When thermal ALD of Cu on Cu(111) from Cu(P(CH3)3)(acac), then HI, then H2 (doses: 10 Pa for 2 s then 100 Pa for 10 s then 100 Pa for 10 s, with 5 s purges, acac: acetylacetonate) is calculated with a mean-field microkinetic model on rev-vdW-DF2 (worse than guessing on published processes) (remark: this model missed its lab check; the model has no sink for the precursor's carbon, so any that stays limits growth; unlimited, CVD-like growth from an endless supply of gas, with solid C favoured), the net Cu gain per ALD cycle at a substrate temperature of 400 °C is 50 atoms/nm².